Simulation summary

According to r2SCAN, cubic rubidium potassium thallium fluoride Rb<sub>2</sub>KTlF<sub>6</sub> (Fm-3m) has a net spin moment of 0.00 μB per atom.
At the r²SCAN+U level, monoclinic cobalt manganese fluoride CoMnF<sub>4</sub> (P2/m) shows a formation energy per atom of -2.61 eV atom⁻¹.
At the HSE06 level, monoclinic Li<sub>4</sub>SbS<sub>2</sub>Br<sub>3</sub> (C2/m) shows a calculated bandgap energy of 2.42 eV.
At the r2SCAN level, rhombohedral thallium iodate (R3m) shows an average volume per atom of 18.6 A^3/atom.
According to DD-r²SCANH with spin-orbit coupling, rhombohedral Li<sub>2</sub>SiTeO<sub>6</sub> (R3) has a difference between the lowest direct and fundamental band gaps (E<sub>dir</sub> − E<sub>g</sub>) in DD-r2SCANH of 0.21 eV.
At the HSE06 level, tetragonal disodium tetrachloropalladate (P4/mmm) shows a calculated min. direct gap of 2.82 eV.
At the r2SCAN level, cubic magnesium mercury molybdenum oxide MgHgMoO<sub>4</sub> (F-43m) shows a net spin moment of 0.00 μB per atom.
At the PBE level, orthorhombic manganese cobalt phosphide MnCo<sub>3</sub>P<sub>2</sub> (Pmn2<sub>1</sub>) shows a net spin moment of 0.66 μB per atom.
According to r2SCAN, orthorhombic titanium tantalum boride TiTaB<sub>4</sub> (Immm) has a D<sub>calc</sub> of 8.54 g/cm3, an energy above the lowest-energy combination of other phases of 4 meV per atom, a cohesive energy of 7.17 eV atom⁻¹ and a DOS at the Fermi level of 0.23 per eV per atom.
At the HSE06 level, Cs3Au3SbAs (R3m) shows a calculated min. direct gap of 1.83 eV.
According to r²SCAN+U, Cs2NiPdF6 (P4/mmm) has an average volume per atom of 15.7 A^3/atom.
According to r²SCAN+rVV10, triclinic potassium telluride K<sub>2</sub>Te<sub>7</sub> (P-1) (non-spin-polarized) has a calculated min. direct gap of 0.74 eV.
At the r2SCAN level, orthorhombic iron oxide Fe<sub>4</sub>O<sub>5</sub> (Cmcm) (remark: the magnetic order is undecided) shows a site magnetic moment (max.) of 3.68 Bohr magnetons, a spontaneous magnetization of 0.58 T, an unsigned degree of spin polarisation at E<sub>F</sub> of 24 % and a ferromagnetic stabilization energy relative to the lowest competing magnetic order of -96 meV per magnetic atom.
According to the RPA on the volume (on PBEsol's orbitals), trigonal K<sub>2</sub>BaPo<sub>2</sub> (P-3m1) has a RPA atomic volume of 45.36 A^3/atom.
At the r²SCANh level, monoclinic AlLi3S4Zn (Pc) shows a net spin moment of 0.00 μB per atom.
At the PBE level, orthorhombic intermetallic LiRh<sub>6</sub>Ga (Cmmm) shows a formation energy per atom of -0.21 eV atom⁻¹.
At the r2SCAN level, cubic intermetallic Ba<sub>2</sub>AuBi<sub>6</sub> (Fm-3m) shows a formation energy per atom of -0.46 eV atom⁻¹.
According to r2SCAN, orthorhombic intermetallic Y<sub>6</sub>NiAl<sub>2</sub> (Immm) has a site magnetic moment (max.) of 0.13 Bohr magnetons, a spontaneous magnetization of 0.02 T, an unsigned degree of spin polarisation at E<sub>F</sub> of 2 % and a ferromagnetic stabilization energy relative to the lowest competing magnetic order of 8 meV per magnetic atom.
According to r2SCAN, cubic intermetallic YbScIr<sub>4</sub> (F-43m) has a formation energy per atom of -0.76 eV atom⁻¹.
According to r2SCAN, K2LiAlH6 (Fm-3m) has a D<sub>calc</sub> of 1.67 g/cm3, an energy above the lowest-energy combination of other phases of 7 meV per atom and a cohesive energy of 2.45 eV atom⁻¹. Experimentally, K2LiAlH6 (R-3m) has a density of 1.571 g/cm³.
According to r2SCAN, hexagonal lutetium thorium tantalum oxide LuThTaO<sub>6</sub> (P-6) has a D<sub>calc</sub> of 11.52 g/cm3, an energy above the lowest-energy combination of other phases of 289 meV per atom and a cohesive energy of 7.38 eV atom⁻¹.
At the r2SCAN level, GdBiV2O8 (I-4) (remark: the magnetic order is undecided) shows a net spin moment of 0.58 μB per atom.
According to r²SCAN+rVV10, PaRhP (P63/mmc) has a D<sub>calc</sub> of 11.11 g/cm3, a cohesive energy of 6.66 eV atom⁻¹ and a DOS at the Fermi level of 0.552 per eV per atom.
At the r2SCAN level, Fe(OH)2F (Cm) shows a net spin moment of 0.00 μB per atom.